tetragonal (P42/nmc) Hf0.5Zr0.5O2 with Al on 6.25% of the cation sites and compensating vacancies on 1.56% of the O sites, clamped to the polar phase's (111) plane at -2% biaxial strain, in its own lowest orientation, one quasi-random Hf15Zr15Al2O63 cell by HSE06 on r²SCAN+rVV10 geometries (remark: not checked against measurements; the tetragonal cell is distorted, and is tetragonal only on average) → computed electronic band gap (counting any defect levels) 5.6 eV
reaction of SiH$_{3}$-H with F⁻ in water that breaks the Si–H bond, 3 additional explicit H₂O, etchant at 1 mol L⁻¹, associative reaction path by DLPNO-CCSD(T)/CBS//B3LYP-D4 plus ωB97M-V/SMD solvation (remark: this method missed its lab check) → G$_{rel}$ of the reactant complex (RC) at 25 °C, with the infinitely separated reactants set to zero 28.2 kJ/mol, ΔG$_{TS1}$ relative to the sum of the isolated reactants (Si–F bond making, T = 25 °C) 70.5 kJ/mol, free energy ΔG of the reaction intermediate referenced to infinitely separated reactants (adduct, 25 °C) 59.8 kJ/mol, Gibbs free energy ΔG at 25 °C of the second transition state, in which the Si–H bond breaks and hydrogen is transferred, referenced to infinitely separated reactants 115.3 kJ/mol, ΔG(separated reactants → product complex) at 25 °C -19.3 kJ/mol
gaseous CrCl4, name: chromium tetrachloride by ωB97M-V//ωB97X-D3(BJ) (remark: not checked against measurements) → E(neutral) − E(anion) with both at the neutral equilibrium geometry 3.54 eV, vertical detachment energy of the anion 4.96 eV
amorphous In-Ga oxide (In:Ga = 1:1), Ga atom (neighbours O at 1.84, 1.88, 1.90 and 2.08 Å; nearest metal Ga at 2.85 Å; 2.0 Å from the defect) at an O vacancy (charge +1; the missing O was bonded to 1 In and 2 Ga; nearest metals Ga at 1.7 Å, Ga at 2.0 Å, In at 2.3 Å, In at 3.5 Å and In at 3.5 Å) by r2SCAN meta-GGA (remark: a learned potential made the glass; this form is never the stable one in HSE06) → site-projected s spin magnetisation (PAW sphere) 0.041 electrons, n$_{p}$↑ − n$_{p}$↓ within the atomic PAW sphere 0.047 electrons, d-orbital spin population in the atom's PAW sphere 0.011 electrons